Computed values

DFT (r2SCAN) gives tetragonal Ti₂BeSi₂ (space group P4/mbm, no. 127) a magnetic moment of 0.0 μB per atom.